1. CaMg5Se6 in No. 12, (100) plane strained biaxially by -0.5%: GGA-PBEsol lowest optical phonon at the zone centre (negative if imaginary) 95.39 cm⁻¹, mean electronic relative permittivity 6.599, long-wavelength refractive index (mean over directions) 2.569
2. NbTi2C2N in No. 38: HSE06 lowest optical phonon at the zone centre (negative if imaginary) -58.68 cm⁻¹
3. La2HfO5 in Cmcm: GGA-PBEsol lowest optical phonon at the zone centre (negative if imaginary) 54.48 cm⁻¹, mean lattice thermal conductivity at 300 K 5.706 W/(m K), mean lattice thermal conductivity at 300 K with a single isotope of each element 5.710 W/(m K)
4. TaW2Mo2 in No. 139: GGA-PBEsol lowest optical phonon at the zone centre (negative if imaginary) 111.2 cm⁻¹, resistivity from phonons at 300 K (in the basal plane) 4.272 μΩ cm, resistivity from phonons at 300 K (along c) 5.309 μΩ cm, electron-phonon coupling constant λ 0.176, electrons' mean free path at 300 K 25.63 nm
5. cubic diamond (carbon), -2.4% uniaxial deformation along [111]: LDA lowest optical phonon at the zone centre (negative if imaginary) 1327 cm⁻¹, mean electronic relative permittivity 5.748, long-wavelength refractive index (mean over directions) 2.397, birefringence (extraordinary less ordinary index) -0.050 [lab value: unstrained C (diamond, Fd-3m): electronic permittivity 5.66, refractive index 2.417 (average index); unstrained C (graphite, P63/mmc): size of the birefringence 0.5 (single crystal)]
6. ordered Hf0.75Zr0.25Se2 in No. 10: GGA-PBEsol lowest optical phonon at the zone centre (negative if imaginary) 46.69 cm⁻¹
7. AuPd2Sn in No. 119: GGA-PBEsol lowest optical phonon at the zone centre (negative if imaginary) 75.85 cm⁻¹
8. SrCaIr4Ge4 in Cmmm, +0.5% biaxial strain in the (001) plane: r²SCAN lowest optical phonon at the zone centre (negative if imaginary) 77.04 cm⁻¹
9. Ca2AsF in No. 59: r²SCAN lowest optical phonon at the zone centre (negative if imaginary) 82.56 cm⁻¹, mean lattice thermal conductivity at 300 K 5.145 W/(m K), mean lattice thermal conductivity at 300 K with a single isotope of each element 5.185 W/(m K)
10. CoAuSn4 in P4/mmm: r²SCAN lowest optical phonon at the zone centre (negative if imaginary) 61.75 cm⁻¹
11. Cu3PSe4 in P-43m, +0.5% biaxial strain in the (001) plane: GGA-PBEsol lowest optical phonon at the zone centre (negative if imaginary) 58.19 cm⁻¹
12. CaPdAg4 in No. 216: GGA-PBEsol lowest optical phonon at the zone centre (negative if imaginary) 36.19 cm⁻¹
13. Ag2CdZrSe2Te2 in No. 42: PET-OMAD-S (machine-learned potential) lowest optical phonon at the zone centre (negative if imaginary) 19.45 cm⁻¹
14. Pt3SSe2Te3 in No. 156, +1% uniaxial deformation along [1-100]: r²SCAN+D3(BJ) lowest optical phonon at the zone centre (negative if imaginary) 28.21 cm⁻¹
15. Nb5Pb in No. 65: r²SCAN lowest optical phonon at the zone centre (negative if imaginary) 84.42 cm⁻¹
16. La3GeS2 in P-3m1: PET-OMAD-S (machine-learned potential) lowest optical phonon at the zone centre (negative if imaginary) 76.59 cm⁻¹
17. Al3BN2P2 in P-4m2: PET-OMat-S+D3(BJ) (machine-learned potential) lowest optical phonon at the zone centre (negative if imaginary) 168.6 cm⁻¹
18. Cu2SnSiP4 in No. 82: GGA-PBEsol lowest optical phonon at the zone centre (negative if imaginary) 91.66 cm⁻¹, resistivity from phonons at 300 K (in the basal plane) 34.44 μΩ cm, resistivity from phonons at 300 K (along c) 30.58 μΩ cm, electron-phonon coupling constant λ 0.489, electrons' mean free path at 300 K 6.073 nm
19. sodium ozonide in No. 4, -0.5% uniaxial deformation along [001]: GGA-PBEsol lowest optical phonon at the zone centre (negative if imaginary) 68.61 cm⁻¹
20. PdAuIn2 in No. 164: PET-OMat-S (machine-learned potential) lowest optical phonon at the zone centre (negative if imaginary) 77.69 cm⁻¹
21. Na2MgBrClI2 in No. 71: GGA-PBEsol lowest optical phonon at the zone centre (negative if imaginary) -64.29 cm⁻¹, mean electronic relative permittivity 3.429, long-wavelength refractive index (mean over directions) 1.852
22. ScVO4 in I41/amd, on the lattice of DyVO4: r²SCAN lowest optical phonon at the zone centre (negative if imaginary) 17.99 cm⁻¹
23. TiRhCu in C2/c, +1.5% biaxial strain in the (010) plane: HSE06 lowest optical phonon at the zone centre (negative if imaginary) 57.17 cm⁻¹
24. YZn3Ru2 in Cmmm, on the lattice of YZn3Co2: GGA-PBEsol lowest optical phonon at the zone centre (negative if imaginary) 70.73 cm⁻¹
25. Cs3RbNa2As2 in No. 156: r²SCAN lowest optical phonon at the zone centre (negative if imaginary) 35.77 cm⁻¹
26. Mg2PtZn in No. 123: PET-MAD-S 1.6 (machine-learned potential) lowest optical phonon at the zone centre (negative if imaginary) 78.88 cm⁻¹
27. Ba2Rh2Zn in No. 166, biaxially strained by -2.4% in the (0001) plane, cell otherwise fixed: GGA-PBEsol lowest optical phonon at the zone centre (negative if imaginary) 26.89 cm⁻¹
28. Sr2ScRuO6 in No. 225: r²SCAN (remark: not the ground state) lowest optical phonon at the zone centre (negative if imaginary) -128.7 cm⁻¹
29. MgCd2WO6 in No. 146: GGA-PBEsol lowest optical phonon at the zone centre (negative if imaginary) 39.38 cm⁻¹, mean electronic relative permittivity 5.525, long-wavelength refractive index (mean over directions) 2.350, birefringence (extraordinary less ordinary index) -0.040
30. Cu3Sn2S2 in No. 166: PET-OMat-S (machine-learned potential) lowest optical phonon at the zone centre (negative if imaginary) -47.93 cm⁻¹
31. SrZrO3 in Pnma, +1% biaxial strain in the (001) plane: r²SCAN lowest optical phonon at the zone centre (negative if imaginary) 93.53 cm⁻¹, mean electronic relative permittivity 4.246, long-wavelength refractive index (mean over directions) 2.061
32. PtCu2Al2 in P3m1: PET-MAD-S 1.6 (machine-learned potential) lowest optical phonon at the zone centre (negative if imaginary) 102.4 cm⁻¹